Crystal & Space group & Case & observed & Theory & Remark & Result \\
\hline
monoclinic Hf₂TiVO₈ & Cm & - & - & DFT (PBEsol) & - & energy of formation -3.1 eV per atom \\
tetradymite-type Sb₂SeTe₂ & - & neutral missing antimony atom (VSb), 35-atom supercell, elemental reference states & - & MACE-MPA-0+D3(BJ) (machine-learned potential) & - & defect formation energy 1.1 eV \\
LiInSe2 & Pna21 & (010) surface, 8.4 Å film & - & DFT (PBEsol) & - & electron affinity 4.1 eV \\
W3Mo2 & Fmmm & (010) surface, 8.9 Å film & - & optB88-vdW & doubtful: it includes the strain energy of another functional's geometry & surface energy 3.3 J/m² \\
AgLiS & Cmcm & - & - & PBE+D3(BJ) & doubtful: it includes the strain energy of another functional's geometry & energy of formation -0.7 eV per atom \\
InSb & - & - & longitudinal speed of sound = 3.4 km/s, transverse speed of sound = 1.91 km/s (293 K), Debye temperature = 202 K & DFT (PBE) & doubtful & longitudinal speed of sound in a polycrystal 3.213 km/s; transverse speed of sound in a polycrystal 1.601 km/s; elastic Debye temperature 161.1 K \\
trigonal Ga₂AlAs₃ & P3m1 & mercury substituting for aluminum (HgAl) (site 2 of 2), 1/6 substitution & - & DFT (PBEsol) & - & calculated widest gap near the Fermi level 0.296 eV; calculated gap between filled and empty levels 0.000 eV \\
orthorhombic HfSiO₄ (100) surface & Pmn2₁ & film 6.0 angstroms in thickness & - & HSE06@PBE & - & calculated smallest direct gap 5.815 eV \\
In₂SbBi & - & thin film exposing the (112̄0) face, film thickness ~7 Å, {110}-oriented with respect to the parent cubic axes, As in place of the outermost Bi & - & rSCAN & - & calculated band gap 0.5 eV \\
hexagonal CoCuSn (112̄0) surface & P6₃/mmc & film 4.2 angstroms in thickness & - & DFT (PBE) & - & density of states within about 0.2 eV of the Fermi level 1.202 states/eV per atom \\
ilmenite-type MgGeO3 & R-3 & Zn substituting for Mg, 1 in 8 & - & DFT (PBE) & - & substitution energy 2.9 eV \\
AgTiGe & - & (10-10) film, about 12 Å thick (on the ordered crystal's own axes) & - & r2SCAN meta-GGA & doubtful & work function 3.9 eV \\
Sc3InGa2N6 & Cm & neutral N vacancy (site 2 of 6), 24-atom cell, from the pure elements & - & PET-OMAD-S (machine-learned potential) & - & defect formation energy 1.8 eV \\
hexagonal TiMo₃S₈ & P6̄m2 & neutral missing molybdenum atom (VMo) (site 1 of 2), 36-atom simulation cell & - & rev-vdW-DF2 & - & mean outward shift of the defect site's first shell of neighbours 0.062 Å; largest shift of a host atom 0.144 Å \\
CaF2-type CoSi₂ & - & - & formation enthalpy = -24.6 kcal/mol (298 K) & revPBE & doubtful: it includes the strain energy of another functional's geometry & energy of formation -0.4 eV per atom \\
orthorhombic NbPS & Immm & - & - & DFT (PBEsol) & - & density of states within about 0.4 eV of the Fermi level 0.514 states/eV per atom \\